DFT results

According to BLYP, AlAu2Co (P3m1, #156) (pressurized to 2.5 GPa) has a density of states within about 0.2 eV of the Fermi level of 0.626 states/eV per atom, a mean Fermi velocity of 3.881 10⁵ m/s, a spin polarisation near the Fermi level of -33.44 % and a largest spin moment on one atom of 1.006 μB.
At the GGA-PBEsol level, Bi2Co3In2Pd3 (Pmm2, #25) (under biaxial strain of +2% in the (010) plane, other dimensions fixed) shows a density of states within about 0.2 eV of the Fermi level of 0.826 states/eV per atom, a spin polarisation near the Fermi level of -28.51 %, a largest spin moment on one atom of 1.411 μB, an energy relative to the unstrained cell of 12.59 meV/atom and a mean in-plane stress, positive in tension of 5.343 GPa.
At the RPBE+D3 level, ordered AuGaS0.5Se1.5 (P3m1, #156) shows a density of states within about 0.2 eV of the Fermi level of 0.315 states/eV per atom.
At the GGA-PBE level, HfKLaNbO6 (F-43m, #216) shows a density of states within about 0.2 eV of the Fermi level of 0.270 states/eV per atom.
At the MS2 level, AgSn2 (Fm-3m, #225) (fixed IrSn2 cell) (remark: doubtful) shows a density of states within about 0.2 eV of the Fermi level of 0.435 states/eV per atom and a mean Fermi velocity of 11.52 10⁵ m/s.
At the SCAN level, Ta3Mo4 (C2/m) shows a density of states within about 0.2 eV of the Fermi level of 0.464 states/eV per atom.
At the AM05 level, ordered Zr0.2Ti0.8N (R-3m, #166) shows a density of states within about 0.2 eV of the Fermi level of 0.415 states/eV per atom.
According to GGA-PBEsol, Ba2InO6V (P4/mmm, #123) has a density of states within about 0.2 eV of the Fermi level of 0.082 states/eV per atom.
According to LDA, IrPdPt2Si4 (Pm, #6) (uniaxial [001] strain of -1.5%) has a density of states within about 0.2 eV of the Fermi level of 0.245 states/eV per atom.
According to revPBE, Cu2LuTl (Fm-3m, #225) has a density of states within about 0.2 eV of the Fermi level of 0.304 states/eV per atom and a mean Fermi velocity of 7.958 10⁵ m/s.
According to optB88-vdW, MoS2Se2Ti (Pm, #6) has a density of states within about 0.2 eV of the Fermi level of 0.608 states/eV per atom.
According to TPSS, KZn2 (Fd-3m) (remark: doubtful) has a density of states within about 0.2 eV of the Fermi level of 0.524 states/eV per atom.
According to GGA-PBE, Cu3Mg3P4 (P-43m, #215) has a density of states within about 0.2 eV of the Fermi level of 0.539 states/eV per atom.
According to GGA-PBE, a 2D slab of ordered Zr0.5Ti0.5Te2 (+1.5% equibiaxial in-plane strain) has a density of states within about 0.2 eV of the Fermi level of 0.375 states/eV per atom.
According to GGA-PBE, HfMnPb2Si2 (C2/m, #12) (fixed NbMnPb2Si2 cell) has a density of states within about 0.2 eV of the Fermi level of 0.593 states/eV per atom, a spin polarisation near the Fermi level of -30.77 % and a largest spin moment on one atom of 3.566 μB.
According to GGA-PBE, BaCuGaH6 (F-43m, #216) (fixed BaCuAlH6 cell) has a density of states within about 0.2 eV of the Fermi level of 0.125 states/eV per atom.